{"formula": "S-covered TiN(100) at a coverage of 1.4 S atoms/nm², starting from the clean surface", "case": "reaction H2S(g) → S(surface) + H2(g), 0.71 nm² cell", "xc": "r2SCAN+rVV10", "remark": "not checked against measurements; a rebuilt layer, which a real surface needn't reach", "integral reaction energy at this coverage, averaged from zero coverage [eV]": -0.95}
{"formula": "AlN", "case": "magnesium-zirconium pair (Mg_Al–Zr_Al), charge 0, atom: Zr with 5 N at 1.99 to 2.90 Å, part of the defect", "xc": "PBEsol ΔSCF on r2SCAN geometries", "remark": "such values missed their lab check, which had only other elements", "Zr 3d core-level shift with respect to Zr_Al in the +1 charge state [eV]": -0.62}
{"formula": "HBr-adsorbed β-Si3N4(10-10) (3.0 molecules/nm², initially bare)", "case": "1.32 nm² cell", "xc": "r2SCAN+rVV10", "remark": "a rebuilt layer, which a real surface needn't reach; from a provisional projection", "initial mean ICOHP of intact Si–N backbonds, surface Si later bonded to 1 added Br [eV]": -9.26, "mean ICOHP of the intact Si–N back bonds after modification, for surface Si bonded to 1 added Br [eV]": -8.06}
{"formula": "gaseous Bi(OtBu)3", "case": "name: tris(tert-butoxo)bismuth", "xc": "G0W0@ωB97X-D3(BJ)//ωB97X-D3(BJ)", "EB of occupied level 1 (numbered from the HOMO, degenerate levels grouped) [eV]": 9.1}
{"formula": "gaseous MoO2H(iPr-amd)", "case": "name: (N,N'-diisopropylacetamidinato)hydridodioxomolybdenum", "xc": "ωB97M-V without VV10//ωB97X-D3(BJ)", "remark": "not checked against measurements", "mean static electronic polarisability [Å3]": 23.4}
{"formula": "Cu", "sg": "Fm-3m, no. 225", "case": "isolated 1.14 nm thick (110) slab, 9 atomic layers, with 5.5 F atoms/nm² adsorbed in an ordered layer on the top face, 300 K, current along [1-10], by projection on atomic spheres", "xc": "r2SCAN meta-GGA", "relative contribution of atomic layer 6 from the top to the ballistic conductance [%]": 11.2, "relative contribution of atomic layer 7 from the top to the ballistic conductance [%]": 11.0, "relative contribution of atomic layer 8 from the top to the ballistic conductance [%]": 11.4, "relative contribution of atomic layer 9 from the top to the ballistic conductance [%]": 10.6}
{"formula": "HfO2", "sg": "Pca21", "case": "F on O's site next to Ti on Hf's site, charge -1, spin 1, on the O site with 3 Hf at a mean 2.10 Å, about C1 symmetry, nucleus: O with 3 Hf at 2.10 to 2.16 Å and 1 Ti at 2.19 Å, 2.19 Å from the atom with the most spin", "xc": "r2SCAN on HSE06 geometries", "remark": "the electron may be partly the host's own; the sign means little, as η is near 1", "electric quadrupole interaction constant eQV_zz/h of O-17 [MHz]": -1.07}
{"formula": "Re_4 on low-temperature (α) cristobalite SiO2(101), 4.9 F·nm⁻²", "case": "lowest flat-lying form", "xc": "r2SCAN+rVV10", "r_min(Re-Re) within the cluster [Å]": 2.25, "d_min to surface F [Å]": 2.35, "overall charge state of the cluster from Bader charge analysis [e]": 0.13, "sum of the Hirshfeld spin moments of the cluster atoms [μ_B]": 2.0, "E_adh (vs. isolated cluster at its as-adsorbed geometry, positive if bound) [eV]": 0.96}